{"formula": "cubic Ca₃GaO (calcium gallium oxide)", "sg": "Pm-3m", "case": "biaxially strained by -0.8% in the (001) plane", "xc": "r2SCAN meta-GGA", "DOS within ~0.2 eV of E_F [states/eV per atom]": 0.653}
{"formula": "orthorhombic LiPr₂O₃H", "sg": "Immm", "xc": "GGA-PBEsol", "DOS within ~0.2 eV of E_F [states/eV per atom]": 2.095, "spin polarization near the Fermi level [%]": 99.74, "maximum local spin moment [μB]": 1.871}